Calculated properties

compound & symmetry & theory & bulk modulus B [GPa] & expt. \\
\hline
Ca$_{2}$Ni$_{2}$O$_{5}$ & Pbam, #55 & r2SCAN & 137 & - \\
W2Tc3 & P42/mnm & r2SCAN & 319 & - \\
BaLa$_{7}$As$_{6}$S$_{2}$ & Pmmm, #47 & r²SCAN+rVV10 & 69 & - \\
Ca$_{2}$Hg$_{3}$CdO$_{6}$ & C2/m, #12 & r2SCAN & 81 & - \\
Pr$_{2}$PdTiO$_{7}$ & Imma, #74 & PBEsol & 189 & - \\
NdB6 & Pm-3m & r2SCAN & 182 & bulk modulus 205 GPa (single crystal, 200 K, ultrasonic) \\
Zr$_{2}$CN & P4/mmm, #123 & r2SCAN & 249 & - \\
LiCuAl2Te4 & I-4 & r²SCAN+rVV10 & 44 & - \\
TaIr5Zn2 & I4/mmm & PBEsol & 277 & - \\
ErOF & P2$_{1}$/c, #14 & r2SCAN & 142 & - \\
CrZr$_{30}$TiO$_{15}$N$_{33}$ & P1, #1 & r2SCAN & 198 & - \\
MgRu$_{4}$Ga$_{11}$ & P2/m, #10 & r2SCAN & 116 & - \\
SrIn$_{2}$S$_{4}$ & Pnma, #62 & r²SCAN+rVV10 & 75 & - \\
HoCuIn & P-62m, #189 & r2SCAN & 86 & - \\
BaLa$_{5}$AlO$_{2}$Te & P4/mmm, #123 & r²SCAN+rVV10 & 65 & - \\
Al3SbBr6 & P21 & r2SCAN & 7 & - \\
PaNiRhGa$_{2}$ & P4/nmm, #129 & r2SCAN & 155 & - \\
VO2F·H2O & Pc & r²SCAN+D4 & 35 & - \\
Ni$_{2}$Pd$_{4}$AgAu$_{3}$ & P4mm, #99 & r²SCAN+rVV10 & 179 & - \\
Rh3SnBi & P-6m2 & r²SCAN+rVV10 & 163 & - \\
Li$_{4}$CuGaSe$_{4}$ & P2$_{1}$/m, #11 & r2SCAN & 35 & - \\
HfTi2Ta2C4As & P63/mmc & PBEsol & 252 & - \\
NiZnSb & Pnma, #62 & r2SCAN & 100 & - \\
Li$_{3}$GeSe$_{3}$ & R-3, #148 & r²SCAN+rVV10 & 21 & - \\
CaMgS$_{2}$ & R-3m, #166 & r²SCAN+rVV10 & 71 & - \\
CaPb$_{2}$S$_{3}$ & C2/m, #12 & r²SCAN+rVV10 & 61 & - \\
PbS & P4/ncc & r²SCAN+rVV10 & 42 & PbS (rocksalt (B1), Fm-3m): bulk modulus 62.8 GPa \\
CrRuB$_{8}$ & P2$_{1}$2$_{1}$2, #18 & r2SCAN & 267 & - \\
TiGe$_{2}$O$_{6}$ & Pnnm, #58 & r2SCAN & 244 & - \\
Mg$_{20}$Sb$_{13}$ & P-3, #147 & r²SCAN+rVV10 & 46 & - \\
NaCdInI$_{3}$Br & Pnma, #62 & r2SCAN & 17 & - \\
Eu$_{2}$BiO & I4/mcm, #140 & r²SCAN+rVV10 & 46 & - \\